{"formula": "heterobilayer of PtSSe over GaS, AbbA CbA stacked, with the PtSSe layer's S, Pt and Se planes in that order going up", "case": "stacking listed bottom to top, anions in uppercase, layers strained to a common in-plane lattice constant", "xc": "rev-vdW-DF2", "remark": "not checked against measurements", "energy of the valence band top measured from the vacuum level above [eV]": -5.384, "vacuum-aligned CBM (top-side vacuum reference) [eV]": -4.272}